[RPBE] interstitial B at the Σ11 (113)[1-10] symmetric tilt grain boundary in fluorite NiSi2, solute coverage of one atom per 0.72 nm² (remark: not checked against measurements; may depend strongly on the coverage; the cut leaves faces that lie above the crystal's plain ones): Δ(2γ_int) per solute atom in the Rice-Wang model, solute at its most stable site on either fracture surface (negative = embrittling) = 0.17 eV
[r2SCAN] monoclinic hafnium oxide (P2_1/c, no. 14), W_i center, ground-state configuration in each charge state (remark: the spin is unsure; not checked against measurements): relaxation volume in charge state 0 = 13.8 Å^3, rate of change of formation energy with (001) in-plane biaxial tensile strain at charge 0 = -229 meV/%, dE_f/dε (uniaxial stress ∥ [100], tensile ε > 0, q = 0) = -126 meV/%
[DD-PBE0 on HSE06 geometries] wurtzite GaN (P63mc), Mg on Ga's site next to Zn on Ga's site, charge 0, spin 1, about Cs symmetry, nucleus: Ga with 4 N at 1.92 to 1.95 Å, 1.92 Å from the atom with the most spin, mean of 2 alike (remark: probably depends on the cell's size): ⁶⁹Ga quadrupole coupling constant = 4.70 MHz, ∫(ρ↑ − ρ↓) dV over the atom's Voronoi cell = -0.005 electrons
[PBEsol ΔSCF on r2SCAN+rVV10 geometries] surface of dried amorphous SiO2, with exposed Si atoms under strain and 1.4 free OH per square nanometre, surface O atom (bonded to H and Si, and to Al of the adsorbate; level with the adsorbate-free surface's top heavy atom) beside intact adsorbed AlEt3, areal coverage of 0.69 per square nanometer (remark: its lab check passed, but had no case like this; one small patch, and a learned potential made the glass; the surface is metastable, as it has a lower form; at best metastable, as a reacted form is lower): O 1s core ionization energy (relative to the vacuum level of the surface with no adsorbate, calibrated using one experimental peak) = 539.49 eV, ΔBE(O 1s) vs. the substrate peak = 1.31 eV
[r2SCAN] cubic ruthenium (Ru) (Fm-3m, no. 225), uniaxial tension along [111] superimposed on a constant hydrostatic pressure of 8 GPa, other stress components relaxed, stress and strain relative to the hydrostatic state (remark: past the first instability in r2SCAN): tensile stress (true) at 20% extension = 58.8 GPa, tensile stress (true) at 22.5% extension = 58.1 GPa, tensile stress (true) at 25% extension = 56.6 GPa
[PBEsol on HSE06 geometries] HfO2/SiO2 on Si(110), O vacancy (charge 0; 3.5 Å into the amorphous HfO2 from the SiO2/HfO2 interface nearest the channel's upper face; nearest its centre are Hf at 2.0 Å, Hf at 2.1 Å and O at 2.1 Å) in a stack (remark: atoms' shifts narrowly missed their lab check; one small model of the interface): mean defect-induced chemical shift of the oxygen 1s binding energy (initial state, 2 atoms at 3.4 Å from the defect centre) = -0.10 eV, defect-induced initial-state O 1s core-level shift for one atom 3.6 Å from the defect center = 0.48 eV, defect-induced initial-state O 1s core-level shift for one atom 3.8 Å from the defect center = -0.20 eV
[dielectric-dependent r2SCAN hybrid on r2SCAN geometries] hexagonal silicon carbide (SiC) (P6_3mc, no. 186), boron interstitial at the 90-degree Si-core basal-plane Shockley partial, 4H polytype, Burgers vector 1/3⟨1-100⟩, line along ⟨11-20⟩, glide plane (0001), core structure: glide set, with the double-period reconstruction, one defect per 12.3 Å of line (remark: the same calculation in r2SCAN missed its lab check in Si; the clean core has a lower form, which was corrected for; the core shifts or is rebuilt, so it depends on the defects' spacing): binding energy to the dislocation in charge state +1 (positive = attractive) = 3.31 eV
[r2SCAN with semicore states] amorphous In-Ga-Zn-O (In:Ga:Zn = 3:2:1), In atom (bonded to 5 O at 2.04 to 2.33 Å), defect-free, melt-quenched sample 8 (remark: such values missed their lab check, which had only other elements; a learned potential made the glass): ¹¹⁵In quadrupolar coupling constant C_Q = -362 MHz